Computed values

rutile (TiO2), Rh_Ti center, charge +2, spin 3/2, about C2 symmetry, nucleus: Ti with 6 O at 1.80 to 2.19 Å, 3.07 Å from the atom with the most spin, mean of 2 alike
functional: DD-PBE0 on HSE06 geometries
remark: hardly checked against measurements for such a metal; the ground state is unsure
A_iso(⁴⁷Ti): -2.19 MHz
A_dip(⁴⁷Ti) (A∥ = A_iso + 2A_dip): -0.61 MHz

InSb (F-43m) with Zn on 3.12% of the In sites (4.5×10²⁰ cm⁻³), periodic array of neutral dopants, at the undoped r2SCAN+rVV10 lattice, no spin-orbit coupling
functional: r²SCAN
remark: not checked against measurements
free-hole count per dopant: 1

clean Rh(111), ordered monolayer of the carboxylic acid C7H5F9O2 (R-COOH → RCOO* + ½ H2, R = 1H,1H,2H,2H-perfluorohexyl), 2.68 molecules per square nanometre, with 1 in the computational cell
functional: optB88-vdW on rev-vdW-DF2 geometries
remark: not checked against measurements
SAM formation energy per molecule vs the unfunctionalized surface and gas-phase precursor (negative if exothermic): -1.57 eV

diffusion of the pair of substitutional Mg and a vacancy on Si sites along the (011) twin boundary in MnP-type NiSi
functional: r²SCAN
remark: not checked against measurements
ΔE_m ([100]): 1.51 eV
ΔE_m ([01-1]): 1.51 eV
excess migration barrier over bulk for the easiest direction: 0.17 eV
migration barrier in the easiest direction minus the bulk's, plus the segregation energy: -0.19 eV

Al4Sb3As (P-43m), Ca on Al's site, an ordered alloy
functional: HSE
nearest-neighbor Ca-As distance (charge state 0): 2.76 angstrom
displacement of Ca from the lattice site in charge state 0: 0.55 angstrom

hexagonal vanadium aluminum carbide V2AlC (P6_3/mmc), B at a vacancy trap on the V sublattice, B in 3-fold C coordination
functional: r²SCAN
QTAIM atomic charge q(B): 1.64 e
volume of the B atom's Bader basin: 3.8 Å3

cubic titanium nitride TiN (Fm-3m), cleavage along a (100) plane doped with C at N sites, C sheet, 2.79 per nm² or 1 per 4 primitive cells of the plane, charge-balanced cell, separation between atomic planes 2.12 Å apart, outermost atoms Ti and N on either side
functional: PBEsol on rescaled r2SCAN geometries
remark: not checked against measurements
change in unrelaxed cleavage energy per C atom with respect to the pristine crystal: 0.30 eV
σ_max of the rigid traction–separation curve (estimated at the r²SCAN peak position): 34.2 GPa
relative shift of the maximum traction from the pure-crystal value, estimated at the opening of maximum traction in r2SCAN: 1.9 %

insertion reaction GaF3 + SiHCl → Ga(SiHClF)F2 in the gas phase
functional: collision theory for hard spheres 5 Å across
remark: not checked against measurements; no saddle was found, and the real rate may be far lower; may be far slower at low pressure
log10 rate constant (upper bound, cm3 molecule-1 s-1, 100 °C, high-P limit): -9.5
log10 rate constant (upper bound, cm3 molecule-1 s-1, 200 °C, high-P limit): -9.4
log10 rate constant (upper bound, cm3 molecule-1 s-1, 300 °C, high-P limit): -9.4
log10 rate constant (upper bound, cm3 molecule-1 s-1, 400 °C, high-P limit): -9.3